Simulation summary

BaRhIn2 (001) surface (Cmcm, No. 63), 8.0 Å thick layer by DFT (PBEsol) -> surface formation energy 0.90 J/m2
La2Ni3AlGe4 (C222, No. 21) by DFT-LDA -> density of states within about 0.4 eV of the Fermi energy 0.432 states/eV per atom
CoAl2TeO8 (100) surface (Cmmm, No. 65), 9.2 Å thick layer by HSE12s (remark: doubtful: it includes the strain energy of another functional's geometry) -> surface formation energy 1.27 J/m2
Li2BaMg2Si2 (R-3m, No. 166), gallium at the lithium position, 1/14 substitution by BEEF-vdW -> density of states within about 0.4 eV of the Fermi energy 0.161 states/eV per atom
Ge3Si (Pmm2, No. 25), indium at the germanium position (next to 4 Ge), 1/24 substitution by DFT (PBEsol) -> calculated electronic gap between occupied and empty levels 0.000 eV
BaPbZr2O6 (R3, No. 146) by DFT (PBEsol) -> electron effective mass 1.02 m₀
LiAg3Ru2O6 (010) surface (C2/m, No. 12), 8.9 Å thick layer by BEEF-vdW -> magnetization M 0.20 μ_B/atom
Si2GeSn (I212121, No. 24) by hybrid DFT (HSE06) -> calculated widest band gap in the vicinity of the Fermi level 0.828 eV, calculated electronic gap between occupied and empty levels 0.828 eV
Ag3Cu (11-20) surface (P-6m2, No. 187), 8.4 Å thick layer by MS-B86bl -> work function 3.95 eV
CrMn2SbO6 (P21/c), neutral Mn vacancy, 40-atom cell by SOGGA11 (remark: not the ground state) -> net spin magnetisation per cell 45 μ_B, highest spin magnetic moment among all atomic sites 4.514 μ_B
LaPt, (110) film, roughly 13 angstroms thick by hybrid DFT (HSE06) -> calculated E_gap 0.00 eV
AuAgCuIn3 (110) surface (C2/m, No. 12), 14.1 Å thick layer by DFT (PBEsol) -> density of states within about 0.2 eV of the Fermi energy 0.361 states/eV per atom
MgZrAg (P4/nmm) by DFT (r2SCAN) -> density of states within about 0.2 eV of the Fermi energy 0.339 states/eV per atom
NiAs-type BaO (10-10) surface, 6.5 Å thick layer by HISS -> valence band maximum below the vacuum level 3.00 eV [expt.: BaO (Fm-3m): ionisation energy 5 eV (photoemission threshold)]
La2Pt3AgSi4 (P-4m2, No. 115), germanium at the silicon position (site 1 of 3), 12.5% Ge doping by hybrid DFT (HSE06) -> density of states within about 0.4 eV of the Fermi energy 0.334 states/eV per atom
Sr2MgGa3Sn4 (C222, No. 21) by DFT (r2SCAN) -> density of states within about 0.4 eV of the Fermi energy 0.323 states/eV per atom